Computed values

| crystal | symmetry | system | expt. | method | EPC constant λ | electronic MFP λ<sub>e</sub> (T = 300 K) [nm] |
|---|---|---|---|---|---|---|
| Nb3Sb | Pm-3n | +2.4% biaxial strain in the (110) plane, other dimensions held | unstrained Nb3Sb (A-15, Pm-3n): electron–phonon coupling constant = 0.3 (average over Fermi surface, heat capacity) | r2SCAN meta-GGA | 0.415 | 4.122 |